Calculated properties

* tetragonal MoSi₂ (001) on cubic RbF (100): r²SCAN+rVV10 smallest cross-interface atomic separation 1.67 Å, interface dipole potential 2.33 eV